Relaxed structures from a DFT study of Cl substituting for Si at the coincidence interface of B20 CoSi(001) with two sheets of graphene

They can include metastable forms and reference structures, such as a clean host or a free molecule. Learned potentials proposed many of the starting structures, and made any amorphous part.

A periodic cell (ClCo64Si63), relaxed in r2SCAN+rVV10:
128
Lattice="0 8.7481 8.7481 8.7481 0 8.7481 8.7481 8.7481 0" pbc="T T T"
Co 0.633 0.634 0.634
Co 4.995 5.017 0.642
Co 3.717 2.799 1.519
Co 8.112 7.203 1.553
Co 1.518 3.718 2.8
Co 5.972 3.733 2.827
Co 5.928 8.116 2.829
Co 10.299 8.111 2.827
Si 5.075 5.897 2.897
Si 9.397 10.222 2.868
Cl 3.536 3.537 3.537
Co 2.799 1.519 3.718
Co 7.22 5.936 3.739
Co 2.826 5.972 3.734
Si 8.066 8.066 3.695
Co 7.196 10.294 3.739
Co 5.016 0.641 4.997
Co 0.641 4.996 5.017
Co 9.391 5.016 5.019
Co 5.018 9.392 5.017
Co 9.381 9.382 5.025
Si 5.896 2.896 5.076
Co 5.073 5.073 5.074
Si 10.256 7.245 5.061
Si 5.888 7.253 5.072
Si 10.185 11.583 5.119
Co 8.115 2.828 5.929
Si 2.896 5.076 5.898
Si 7.253 5.071 5.889
Co 3.738 7.221 5.937
Co 8.118 7.211 5.929
Co 12.489 7.207 5.918
Si 7.239 9.431 5.885
Si 11.627 9.434 5.885
Co 8.081 11.572 5.945
Co 3.732 2.826 5.973
Co 5.936 3.739 7.222
Co 10.293 3.739 7.197
Si 9.431 5.884 7.24
Co 1.552 8.113 7.204
Co 5.927 8.119 7.212
Co 10.297 8.118 7.198
Co 14.674 8.116 7.198
Si 5.059 10.257 7.246
Si 13.813 10.258 7.243
Co 5.917 12.489 7.208
Co 10.296 12.486 7.213
Si 9.436 14.625 7.248
Si 5.071 5.888 7.254
Si 9.424 10.252 7.261
Co 7.202 1.553 8.114
Si 8.065 3.694 8.067
Co 2.827 5.929 8.117
Co 7.211 5.928 8.12
Co 11.572 5.944 8.082
Si 3.694 8.066 8.067
Si 8.069 8.069 8.07
Si 12.443 8.077 8.061
Co 2.826 10.3 8.112
Co 7.197 10.297 8.119
Co 11.57 10.302 8.115
Si 8.06 12.443 8.077
Si 12.442 12.445 8.076
Co 7.197 14.675 8.116
Si 10.221 2.868 9.398
Co 5.015 5.019 9.392
Co 9.382 5.024 9.382
Si 5.884 7.239 9.432
Si 14.624 7.247 9.437
Si 10.251 7.26 9.425
Co 5.024 9.381 9.383
Co 9.392 9.393 9.394
Co 13.764 9.392 9.386
Si 5.883 11.627 9.435
Si 10.253 11.625 9.44
Si 14.625 11.621 9.436
Co 9.385 13.764 9.392
Si 10.247 15.987 9.433
Si 11.582 5.118 10.187
Si 2.867 9.398 10.222
Si 15.987 9.432 10.249
Co 8.11 2.827 10.3
Si 7.244 5.06 10.258
Co 3.738 7.196 10.295
Co 8.117 7.198 10.298
Co 12.485 7.213 10.297
Si 7.259 9.424 10.253
Si 11.624 9.439 10.254
Co 8.114 11.571 10.303
Co 12.485 11.578 10.3
Si 7.242 13.813 10.258
Si 11.619 13.806 10.255
Si 9.434 5.884 11.628
Co 5.944 8.081 11.573
Co 10.302 8.114 11.571
Si 5.117 10.186 11.583
Si 9.438 10.253 11.625
Si 13.805 10.254 11.621
Co 10.299 12.486 11.579
Co 14.671 12.483 11.577
Si 9.435 14.625 11.622
Si 13.809 14.62 11.622
Si 8.076 8.06 12.444
Si 12.445 8.075 12.444
Si 8.075 12.443 12.446
Si 12.44 12.44 12.441
Si 12.45 16.799 12.437
Co 7.207 5.918 12.49
Co 7.212 10.297 12.487
Co 11.577 10.299 12.487
Si 16.799 12.436 12.451
Co 11.576 14.671 12.484
Si 10.257 7.242 13.814
Co 9.391 9.385 13.765
Si 10.254 11.62 13.807
Si 14.62 11.621 13.811
Co 13.761 13.762 13.762
Si 14.632 15.992 13.809
Si 7.247 9.436 14.626
Si 11.621 9.435 14.626
Si 11.62 13.81 14.621
Si 15.991 13.808 14.633
Co 8.115 7.198 14.675
Co 12.482 11.577 14.672
Si 9.431 10.248 15.988
Si 13.808 14.632 15.993
Si 12.435 12.451 16.8
Si 16.812 16.812 16.813

A periodic cell (C60ClCo48Si47), relaxed in r2SCAN+rVV10 with the first 46 atoms held:
156
Lattice="8.7486 0 0 0 8.7486 0 1.9064 1.4703 21.3063" pbc="T T T"
C 3.593 1.201 15.536
C 2.238 1.596 15.544
C 1.842 2.95 15.548
C 3.99 8.596 15.549
C 5.925 1.786 15.564
C 4.571 2.179 15.555
C 8.259 2.369 15.584
C 6.903 2.764 15.576
C 9.238 3.348 15.565
C 4.177 3.535 15.566
C 2.821 3.928 15.556
C 6.508 4.119 15.555
C 5.155 4.514 15.559
C 8.843 4.702 15.559
C 7.488 5.097 15.554
C 2.426 5.284 15.564
C 9.821 5.679 15.573
C 4.761 5.868 15.554
C 3.407 6.262 15.568
C 7.092 6.451 15.572
C 5.738 6.847 15.556
C 9.427 7.034 15.595
C 8.072 7.43 15.605
C 3.01 7.617 15.573
C 1.655 8.012 15.579
C 5.343 8.201 15.555
C 7.677 8.786 15.586
C 6.32 9.18 15.57
C 10.008 9.366 15.568
C 8.655 9.762 15.577
Co 3.533 2.921 18.769
Co 7.903 2.899 18.754
Si 2.714 5.113 18.761
Si 7.092 5.099 18.757
Co 3.523 7.294 18.759
Co 7.903 7.28 18.751
Si 2.715 9.491 18.763
Si 7.088 9.472 18.757
Si 5.713 2.848 19.347
Si 10.085 2.848 19.347
Si 5.711 7.226 19.334
Si 10.083 7.224 19.342
Co 4.876 5.074 19.565
Co 9.248 5.068 19.566
Co 4.873 9.445 19.571
Co 9.249 9.444 19.57
Co 3.855 0.491 0.407
Co 8.229 0.491 0.407
Si 2.976 2.718 0.357
Si 7.35 2.717 0.358
Co 3.855 4.866 0.406
Co 8.229 4.866 0.407
Si 2.975 7.09 0.358
Si 7.35 7.09 0.359
Co 1.653 1.402 1.69
Co 6.028 1.4 1.688
Si 0.787 3.547 1.736
Si 5.161 3.547 1.734
Co 1.652 5.775 1.69
Co 6.027 5.774 1.689
Si 0.786 7.921 1.737
Si 5.161 7.92 1.734
Si 3.794 1.358 2.54
Si 8.17 1.36 2.539
Si 3.793 5.731 2.541
Si 8.168 5.731 2.543
Co 2.925 3.593 2.589
Co 7.301 3.594 2.588
Co 2.923 7.966 2.589
Co 7.299 7.966 2.588
Si 1.608 0.539 3.914
Si 5.979 0.539 3.907
Co 0.739 2.68 3.867
Co 5.109 2.681 3.862
Si 1.603 4.911 3.916
Si 5.98 4.913 3.91
Co 0.736 7.05 3.865
Co 5.106 7.054 3.86
Si 2.975 2.724 4.718
Si 7.35 2.733 4.717
Si 2.969 7.099 4.721
Si 7.345 7.105 4.718
Co 3.839 0.495 4.765
Co 8.216 0.505 4.759
Co 3.839 4.867 4.766
Co 8.212 4.874 4.781
Co 1.665 1.416 6.045
Co 6.039 1.416 6.029
Co 6.038 5.782 6.038
Si 0.785 3.561 6.108
Si 5.165 3.556 6.104
Co 1.661 5.78 6.051
Si 0.772 7.924 6.095
Si 5.164 7.928 6.093
Si 3.812 1.345 6.909
Si 8.17 1.348 6.901
Co 2.933 3.572 6.917
Co 7.3 3.574 6.916
Si 3.787 5.722 6.903
Si 8.127 5.757 6.941
Co 2.892 7.966 6.904
Co 7.299 7.963 6.875
Co 5.102 7.012 8.138
Co 0.778 2.676 8.209
Co 5.174 2.659 8.202
Co 0.82 7.04 8.2
Si 1.652 4.861 8.397
Si 5.999 4.905 8.388
Si 5.996 9.228 8.363
Si 1.663 9.315 8.394
Si 3.019 2.646 9.032
Si 7.378 2.632 9.025
Co 3.818 4.824 9.019
Co 8.218 4.842 9.013
Si 3.028 7.017 9.027
Co 3.825 9.21 9.007
Co 8.236 9.204 8.979
Cl 8.16 7.029 9.829
C 3.182 2.471 12.246
C 4.162 3.449 12.238
C 3.578 1.115 12.253
C 5.912 1.699 12.291
C 9.598 1.887 12.323
C 8.244 2.283 12.342
C 1.827 2.867 12.279
C 5.516 3.054 12.263
C 7.848 3.638 12.345
C 6.493 4.034 12.322
C 1.432 4.222 12.328
C 3.766 4.806 12.252
C 2.41 5.2 12.317
C 4.746 5.784 12.305
C 4.35 7.137 12.326
C 2.995 7.532 12.336
C 5.33 8.114 12.342
C 2.598 8.886 12.316
C 4.934 9.468 12.277
C 7.265 1.304 12.359
C 8.827 4.618 12.394
C 6.1 5.388 12.359
C 2.014 6.553 12.388
C 6.681 7.72 12.439
C 7.66 8.7 12.443
C 1.244 9.281 12.361
C 8.433 5.969 12.499
C 7.076 6.364 12.469
C 9.412 6.948 12.492
C 9.017 8.305 12.465
Co 2.641 4.163 20.849
Co 7.016 4.158 20.847
Co 2.64 8.536 20.848
Co 7.015 8.53 20.847
Si 3.523 2.02 20.857
Si 7.896 2.016 20.853
Si 3.523 6.396 20.853
Si 7.896 6.391 20.85

A periodic cell (C60ClCo48Si47), relaxed in r2SCAN+rVV10 with the first 46 atoms held:
156
Lattice="8.7486 0 0 0 8.7486 0 1.9064 1.4703 21.3063" pbc="T T T"
C 3.593 1.201 15.536
C 2.238 1.596 15.544
C 1.842 2.95 15.548
C 3.99 8.596 15.549
C 5.925 1.786 15.564
C 4.571 2.179 15.555
C 8.259 2.369 15.584
C 6.903 2.764 15.576
C 9.238 3.348 15.565
C 4.177 3.535 15.566
C 2.821 3.928 15.556
C 6.508 4.119 15.555
C 5.155 4.514 15.559
C 8.843 4.702 15.559
C 7.488 5.097 15.554
C 2.426 5.284 15.564
C 9.821 5.679 15.573
C 4.761 5.868 15.554
C 3.407 6.262 15.568
C 7.092 6.451 15.572
C 5.738 6.847 15.556
C 9.427 7.034 15.595
C 8.072 7.43 15.605
C 3.01 7.617 15.573
C 1.655 8.012 15.579
C 5.343 8.201 15.555
C 7.677 8.786 15.586
C 6.32 9.18 15.57
C 10.008 9.366 15.568
C 8.655 9.762 15.577
Co 3.533 2.921 18.769
Co 7.903 2.899 18.754
Si 2.714 5.113 18.761
Si 7.092 5.099 18.757
Co 3.523 7.294 18.759
Co 7.903 7.28 18.751
Si 2.715 9.491 18.763
Si 7.088 9.472 18.757
Si 5.713 2.848 19.347
Si 10.085 2.848 19.347
Si 5.711 7.226 19.334
Si 10.083 7.224 19.342
Co 4.876 5.074 19.565
Co 9.248 5.068 19.566
Co 4.873 9.445 19.571
Co 9.249 9.444 19.57
Co 3.858 0.488 0.407
Co 8.23 0.488 0.408
Si 2.978 2.716 0.356
Si 7.352 2.714 0.358
Co 3.857 4.863 0.406
Co 8.231 4.863 0.406
Si 2.978 7.088 0.358
Si 7.351 7.087 0.358
Co 1.657 1.398 1.69
Co 6.031 1.396 1.689
Si 0.79 3.544 1.735
Si 5.165 3.542 1.735
Co 1.657 5.771 1.69
Co 6.03 5.769 1.689
Si 0.79 7.917 1.735
Si 5.163 7.915 1.735
Si 3.8 1.355 2.539
Si 8.172 1.352 2.541
Si 3.798 5.726 2.543
Si 8.171 5.726 2.541
Co 2.931 3.588 2.588
Co 7.302 3.587 2.589
Co 2.93 7.961 2.588
Co 7.3 7.96 2.589
Si 1.611 0.533 3.908
Si 5.987 0.532 3.913
Co 0.74 2.674 3.862
Co 5.118 2.673 3.866
Si 1.611 4.907 3.91
Si 5.982 4.904 3.915
Co 0.738 7.048 3.86
Co 5.115 7.043 3.864
Si 2.981 2.726 4.717
Si 7.355 2.715 4.717
Si 2.977 7.098 4.719
Si 7.349 7.09 4.718
Co 3.847 0.498 4.761
Co 8.22 0.486 4.764
Co 3.844 4.866 4.781
Co 8.219 4.857 4.764
Co 1.673 1.406 6.031
Co 6.045 1.407 6.044
Co 1.672 5.772 6.037
Co 6.042 5.769 6.049
Si 0.798 3.546 6.104
Si 5.165 3.552 6.107
Si 0.798 7.918 6.093
Si 5.153 7.914 6.092
Si 3.803 1.338 6.906
Si 8.194 1.331 6.907
Co 2.933 3.564 6.917
Co 7.313 3.559 6.915
Si 3.759 5.747 6.941
Si 8.169 5.71 6.899
Co 2.933 7.956 6.879
Co 7.273 7.952 6.9
Co 0.738 6.998 8.137
Co 0.808 2.643 8.201
Co 5.159 2.668 8.211
Co 5.201 7.028 8.194
Si 6.033 4.85 8.398
Si 1.635 4.893 8.39
Si 1.629 9.215 8.367
Si 6.042 9.305 8.386
Si 3.01 2.628 9.031
Si 7.402 2.627 9.025
Co 3.849 4.834 9.016
Co 8.205 4.804 9.008
Si 7.409 6.993 9.018
Co 3.872 9.201 8.996
Co 8.202 9.186 9.002
Cl 3.802 7.035 9.823
C 3.545 1.167 12.348
C 7.232 1.357 12.288
C 5.878 1.751 12.298
C 9.566 1.941 12.279
C 8.212 2.336 12.272
C 3.151 2.523 12.305
C 1.796 2.92 12.279
C 5.483 3.106 12.307
C 4.13 3.502 12.324
C 7.815 3.691 12.268
C 6.46 4.086 12.315
C 1.402 4.275 12.282
C 8.796 4.67 12.266
C 8.4 6.025 12.303
C 9.379 7.002 12.337
C 8.983 8.356 12.316
C 7.627 8.75 12.301
C 1.213 9.335 12.327
C 3.735 4.857 12.385
C 2.379 5.253 12.361
C 6.066 5.439 12.385
C 7.044 6.418 12.355
C 1.983 6.607 12.41
C 6.648 7.772 12.365
C 5.295 8.166 12.436
C 2.566 8.938 12.402
C 4.9 9.519 12.352
C 4.714 5.834 12.47
C 4.318 7.19 12.53
C 2.96 7.586 12.498
Co 2.643 4.162 20.849
Co 7.018 4.156 20.847
Co 2.641 8.534 20.848
Co 7.017 8.529 20.846
Si 3.524 2.019 20.857
Si 7.897 2.014 20.853
Si 3.525 6.394 20.853
Si 7.897 6.389 20.85

A periodic cell (C60ClCo48Si47), relaxed in r2SCAN+rVV10 with the first 46 atoms held:
156
Lattice="8.7486 0 0 0 8.7486 0 1.9064 1.4703 21.3063" pbc="T T T"
C 3.593 1.201 15.536
C 2.238 1.596 15.544
C 1.842 2.95 15.548
C 3.99 8.596 15.549
C 5.925 1.786 15.564
C 4.571 2.179 15.555
C 8.259 2.369 15.584
C 6.903 2.764 15.576
C 9.238 3.348 15.565
C 4.177 3.535 15.566
C 2.821 3.928 15.556
C 6.508 4.119 15.555
C 5.155 4.514 15.559
C 8.843 4.702 15.559
C 7.488 5.097 15.554
C 2.426 5.284 15.564
C 9.821 5.679 15.573
C 4.761 5.868 15.554
C 3.407 6.262 15.568
C 7.092 6.451 15.572
C 5.738 6.847 15.556
C 9.427 7.034 15.595
C 8.072 7.43 15.605
C 3.01 7.617 15.573
C 1.655 8.012 15.579
C 5.343 8.201 15.555
C 7.677 8.786 15.586
C 6.32 9.18 15.57
C 10.008 9.366 15.568
C 8.655 9.762 15.577
Co 3.533 2.921 18.769
Co 7.903 2.899 18.754
Si 2.714 5.113 18.761
Si 7.092 5.099 18.757
Co 3.523 7.294 18.759
Co 7.903 7.28 18.751
Si 2.715 9.491 18.763
Si 7.088 9.472 18.757
Si 5.713 2.848 19.347
Si 10.085 2.848 19.347
Si 5.711 7.226 19.334
Si 10.083 7.224 19.342
Co 4.876 5.074 19.565
Co 9.248 5.068 19.566
Co 4.873 9.445 19.571
Co 9.249 9.444 19.57
Co 3.859 0.487 0.407
Co 8.232 0.487 0.407
Si 2.979 2.714 0.355
Si 7.353 2.712 0.357
Co 3.859 4.861 0.405
Co 8.232 4.861 0.406
Si 2.98 7.087 0.357
Si 7.353 7.086 0.357
Co 1.66 1.395 1.69
Co 6.033 1.393 1.689
Si 0.792 3.541 1.734
Si 5.166 3.539 1.734
Co 1.66 5.769 1.688
Co 6.034 5.768 1.688
Si 0.793 7.915 1.735
Si 5.167 7.913 1.734
Si 3.801 1.349 2.543
Si 8.173 1.349 2.541
Si 3.803 5.726 2.538
Si 8.175 5.723 2.539
Co 2.933 3.584 2.586
Co 7.304 3.583 2.588
Co 2.934 7.959 2.587
Co 7.305 7.958 2.588
Si 1.614 0.528 3.909
Si 5.986 0.526 3.914
Co 0.741 2.67 3.858
Co 5.119 2.665 3.863
Si 1.614 4.903 3.906
Si 5.991 4.903 3.912
Co 0.744 7.044 3.86
Co 5.122 7.043 3.865
Si 2.981 2.719 4.716
Si 7.353 2.712 4.717
Si 2.985 7.095 4.715
Si 7.359 7.085 4.716
Co 3.848 0.487 4.779
Co 8.223 0.479 4.763
Co 3.852 4.868 4.759
Co 8.224 4.856 4.763
Co 1.676 1.392 6.035
Co 6.048 1.391 6.047
Co 1.678 5.776 6.029
Co 6.051 5.775 6.044
Si 0.803 3.539 6.091
Si 5.158 3.537 6.09
Si 0.803 7.915 6.103
Si 5.169 7.92 6.105
Si 8.174 1.329 6.897
Si 3.763 1.37 6.938
Co 2.937 3.575 6.876
Co 7.279 3.575 6.9
Si 3.808 5.705 6.905
Si 8.201 5.701 6.907
Co 2.939 7.931 6.915
Co 7.319 7.925 6.913
Co 0.744 2.616 8.135
Co 5.212 2.649 8.19
Co 0.815 7.013 8.201
Co 5.165 7.035 8.208
Si 1.64 4.833 8.368
Si 6.051 4.924 8.393
Si 6.038 9.217 8.384
Si 1.64 9.261 8.385
Si 7.418 2.617 9.017
Co 3.88 4.814 8.989
Co 8.217 4.806 9.002
Si 3.017 6.992 9.031
Si 7.407 6.991 9.027
Co 3.857 9.206 9.005
Co 8.205 9.17 9.005
Cl 3.837 2.625 9.838
C 7.217 1.41 12.333
C 8.198 2.388 12.333
C 7.8 3.741 12.317
C 1.387 4.324 12.344
C 8.781 4.719 12.281
C 6.051 5.491 12.328
C 8.386 6.075 12.258
C 7.029 6.47 12.276
C 1.97 6.657 12.299
C 9.364 7.053 12.262
C 4.303 7.24 12.341
C 2.949 7.636 12.335
C 6.634 7.825 12.289
C 5.28 8.22 12.341
C 8.97 8.409 12.264
C 7.613 8.804 12.278
C 1.199 9.387 12.328
C 5.864 1.805 12.408
C 9.553 1.992 12.351
C 1.782 2.97 12.416
C 6.445 4.136 12.359
C 3.72 4.906 12.412
C 2.364 5.302 12.351
C 4.698 5.886 12.351
C 2.553 8.992 12.373
C 4.885 9.574 12.413
C 3.529 1.22 12.469
C 3.133 2.575 12.521
C 5.469 3.16 12.452
C 4.114 3.555 12.514
Co 2.644 4.161 20.848
Co 7.019 4.155 20.846
Si 7.899 6.389 20.85
Co 2.643 8.534 20.848
Co 7.019 8.528 20.846
Si 3.525 2.018 20.857
Si 7.898 2.013 20.853
Si 3.526 6.393 20.852

A periodic cell (C60ClCo48Si47), relaxed in r2SCAN+rVV10 with the first 46 atoms held:
156
Lattice="8.7486 0 0 0 8.7486 0 1.9064 1.4703 21.3063" pbc="T T T"
C 3.593 1.201 15.536
C 2.238 1.596 15.544
C 1.842 2.95 15.548
C 3.99 8.596 15.549
C 5.925 1.786 15.564
C 4.571 2.179 15.555
C 8.259 2.369 15.584
C 6.903 2.764 15.576
C 9.238 3.348 15.565
C 4.177 3.535 15.566
C 2.821 3.928 15.556
C 6.508 4.119 15.555
C 5.155 4.514 15.559
C 8.843 4.702 15.559
C 7.488 5.097 15.554
C 2.426 5.284 15.564
C 9.821 5.679 15.573
C 4.761 5.868 15.554
C 3.407 6.262 15.568
C 7.092 6.451 15.572
C 5.738 6.847 15.556
C 9.427 7.034 15.595
C 8.072 7.43 15.605
C 3.01 7.617 15.573
C 1.655 8.012 15.579
C 5.343 8.201 15.555
C 7.677 8.786 15.586
C 6.32 9.18 15.57
C 10.008 9.366 15.568
C 8.655 9.762 15.577
Co 3.533 2.921 18.769
Co 7.903 2.899 18.754
Si 2.714 5.113 18.761
Si 7.092 5.099 18.757
Co 3.523 7.294 18.759
Co 7.903 7.28 18.751
Si 2.715 9.491 18.763
Si 7.088 9.472 18.757
Si 5.713 2.848 19.347
Si 10.085 2.848 19.347
Si 5.711 7.226 19.334
Si 10.083 7.224 19.342
Co 4.876 5.074 19.565
Co 9.248 5.068 19.566
Co 4.873 9.445 19.571
Co 9.249 9.444 19.57
Co 3.857 0.489 0.412
Co 8.231 0.488 0.412
Si 2.977 2.717 0.36
Si 7.352 2.715 0.361
Co 3.857 4.864 0.411
Co 8.231 4.863 0.41
Si 2.978 7.09 0.362
Si 7.351 7.089 0.361
Co 1.658 1.398 1.696
Co 6.031 1.398 1.694
Si 0.791 3.544 1.741
Si 5.163 3.544 1.739
Co 1.659 5.773 1.694
Co 6.029 5.772 1.693
Si 0.791 7.919 1.743
Si 5.162 7.916 1.744
Si 3.796 1.351 2.548
Si 8.171 1.351 2.549
Si 3.799 5.73 2.55
Si 8.173 5.729 2.544
Co 2.929 3.59 2.599
Co 7.301 3.589 2.593
Co 2.929 7.962 2.599
Co 7.301 7.96 2.593
Si 1.613 0.537 3.93
Si 5.979 0.53 3.916
Co 0.742 2.67 3.868
Co 5.103 2.676 3.865
Si 1.615 4.91 3.919
Si 5.981 4.91 3.918
Co 0.744 7.05 3.87
Co 5.11 7.052 3.882
Si 2.976 2.721 4.739
Si 7.353 2.719 4.721
Si 2.982 7.103 4.745
Si 7.352 7.093 4.724
Co 3.84 0.49 4.781
Co 8.22 0.492 4.779
Co 3.847 4.871 4.783
Co 8.223 4.858 4.757
Co 6.044 1.41 6.013
Co 6.04 5.774 6.045
Co 1.674 1.407 6.069
Si 0.786 3.534 6.103
Si 5.164 3.548 6.106
Co 1.678 5.766 6.05
Si 0.801 7.927 6.106
Si 5.189 7.958 6.16
Si 3.849 1.337 6.94
Co 2.918 3.595 6.929
Co 7.289 3.59 6.911
Si 3.813 5.739 6.933
Si 8.203 5.707 6.878
Co 7.335 7.91 6.888
Co 2.92 7.959 6.938
Si 8.103 1.317 6.958
Co 0.755 2.664 8.196
Co 5.139 2.745 8.203
Co 0.798 7.028 8.201
Co 5.197 7.005 8.225
Si 1.63 4.875 8.442
Si 1.565 9.268 8.445
Si 5.997 4.876 8.471
Si 7.425 6.901 8.931
Si 2.974 2.655 9.023
Si 7.339 2.658 8.996
Co 3.803 4.833 9.039
Co 8.216 4.797 8.988
Si 2.963 6.984 9.024
Co 8.116 9.188 9.021
Co 3.731 9.258 9.025
Cl 5.779 8.738 9.688
C 1.386 4.243 12.23
C 8.78 4.639 12.241
C 3.72 4.827 12.245
C 2.364 5.222 12.237
C 9.551 1.91 12.285
C 8.196 2.304 12.308
C 3.136 2.493 12.306
C 1.781 2.888 12.258
C 5.468 3.075 12.326
C 4.115 3.471 12.289
C 7.8 3.659 12.278
C 6.446 4.055 12.3
C 6.052 5.409 12.324
C 4.699 5.806 12.312
C 8.384 5.994 12.289
C 1.969 6.576 12.269
C 9.364 6.971 12.291
C 2.949 7.554 12.327
C 8.968 8.325 12.32
C 2.552 8.909 12.329
C 1.198 9.305 12.3
C 3.532 1.139 12.371
C 7.218 1.327 12.381
C 5.862 1.722 12.402
C 7.03 6.389 12.359
C 4.303 7.16 12.383
C 6.635 7.74 12.443
C 7.613 8.72 12.393
C 5.279 8.136 12.477
C 4.884 9.492 12.456
Co 7.017 4.157 20.849
Co 7.016 8.529 20.849
Si 3.524 2.019 20.86
Si 7.897 2.014 20.856
Co 2.643 4.162 20.851
Si 3.525 6.395 20.855
Si 7.898 6.39 20.853
Co 2.641 8.535 20.85

A periodic cell (C60ClCo48Si47), relaxed in r2SCAN+rVV10 with the first 46 atoms held:
156
Lattice="8.7486 0 0 0 8.7486 0 1.9064 1.4703 21.3063" pbc="T T T"
C 3.593 1.201 15.536
C 2.238 1.596 15.544
C 1.842 2.95 15.548
C 3.99 8.596 15.549
C 5.925 1.786 15.564
C 4.571 2.179 15.555
C 8.259 2.369 15.584
C 6.903 2.764 15.576
C 9.238 3.348 15.565
C 4.177 3.535 15.566
C 2.821 3.928 15.556
C 6.508 4.119 15.555
C 5.155 4.514 15.559
C 8.843 4.702 15.559
C 7.488 5.097 15.554
C 2.426 5.284 15.564
C 9.821 5.679 15.573
C 4.761 5.868 15.554
C 3.407 6.262 15.568
C 7.092 6.451 15.572
C 5.738 6.847 15.556
C 9.427 7.034 15.595
C 8.072 7.43 15.605
C 3.01 7.617 15.573
C 1.655 8.012 15.579
C 5.343 8.201 15.555
C 7.677 8.786 15.586
C 6.32 9.18 15.57
C 10.008 9.366 15.568
C 8.655 9.762 15.577
Co 3.533 2.921 18.769
Co 7.903 2.899 18.754
Si 2.714 5.113 18.761
Si 7.092 5.099 18.757
Co 3.523 7.294 18.759
Co 7.903 7.28 18.751
Si 2.715 9.491 18.763
Si 7.088 9.472 18.757
Si 5.713 2.848 19.347
Si 10.085 2.848 19.347
Si 5.711 7.226 19.334
Si 10.083 7.224 19.342
Co 4.876 5.074 19.565
Co 9.248 5.068 19.566
Co 4.873 9.445 19.571
Co 9.249 9.444 19.57
Co 3.858 0.488 0.411
Co 8.231 0.489 0.412
Si 2.978 2.716 0.358
Si 7.352 2.716 0.361
Co 3.859 4.863 0.409
Co 8.231 4.864 0.41
Si 2.978 7.089 0.36
Si 7.352 7.09 0.362
Co 1.658 1.399 1.695
Co 6.033 1.396 1.694
Si 0.79 3.545 1.739
Si 5.166 3.542 1.739
Co 1.656 5.774 1.694
Co 6.034 5.771 1.692
Si 0.789 7.917 1.744
Si 5.167 7.917 1.741
Si 3.798 1.351 2.547
Si 8.171 1.351 2.548
Si 3.801 5.729 2.543
Si 8.174 5.73 2.548
Co 2.929 3.589 2.591
Co 7.304 3.589 2.598
Co 2.929 7.96 2.592
Co 7.304 7.962 2.598
Si 1.607 0.53 3.915
Si 5.989 0.536 3.929
Co 0.731 2.676 3.864
Co 5.118 2.67 3.867
Si 1.609 4.91 3.917
Si 5.991 4.909 3.917
Co 0.737 7.052 3.88
Co 5.12 7.05 3.869
Si 2.981 2.72 4.72
Si 7.352 2.72 4.737
Si 2.981 7.094 4.723
Si 7.358 7.102 4.742
Co 3.848 0.493 4.778
Co 8.215 0.49 4.779
Co 3.851 4.858 4.756
Co 8.223 4.87 4.78
Co 1.673 1.409 6.013
Co 1.671 5.773 6.042
Co 6.053 5.766 6.048
Co 6.05 1.407 6.069
Si 0.793 3.547 6.103
Si 5.162 3.534 6.101
Si 5.177 7.927 6.104
Si 0.819 7.958 6.155
Si 8.227 1.333 6.939
Co 2.92 3.592 6.91
Co 7.293 3.592 6.926
Si 3.832 5.707 6.879
Si 8.189 5.737 6.926
Co 2.964 7.913 6.887
Co 7.296 7.957 6.935
Si 3.732 1.319 6.959
Co 0.77 2.742 8.196
Co 5.134 2.668 8.198
Co 0.827 7.003 8.213
Co 5.174 7.028 8.199
Si 6.004 4.875 8.442
Si 5.943 9.268 8.442
Si 1.629 4.876 8.464
Si 3.054 6.91 8.929
Si 7.356 2.646 9.015
Si 2.966 2.661 8.998
Co 3.838 4.804 9
Co 8.186 4.825 9.021
Si 7.341 6.975 9.018
Co 3.749 9.199 9.022
Co 8.108 9.244 9.023
Cl 1.402 8.704 9.704
C 4.108 3.443 12.246
C 3.712 4.799 12.234
C 7.212 1.3 12.346
C 5.858 1.694 12.287
C 3.129 2.466 12.312
C 1.774 2.861 12.331
C 5.463 3.048 12.254
C 7.795 3.632 12.289
C 6.44 4.028 12.26
C 1.38 4.216 12.286
C 8.775 4.613 12.282
C 2.356 5.196 12.277
C 6.046 5.382 12.264
C 4.692 5.779 12.26
C 8.379 5.968 12.317
C 7.023 6.361 12.31
C 4.296 7.132 12.32
C 6.629 7.715 12.328
C 5.276 8.11 12.314
C 4.88 9.464 12.302
C 3.524 1.11 12.353
C 9.546 1.884 12.413
C 8.192 2.279 12.359
C 1.962 6.549 12.357
C 9.357 6.946 12.394
C 2.943 7.527 12.389
C 7.609 8.694 12.383
C 8.961 8.3 12.462
C 2.548 8.883 12.451
C 1.192 9.279 12.494
Co 7.019 4.157 20.849
Co 7.018 8.529 20.848
Si 3.524 2.019 20.86
Si 7.898 2.015 20.856
Co 2.642 4.162 20.85
Si 3.525 6.395 20.855
Si 7.899 6.39 20.852
Co 2.641 8.535 20.85
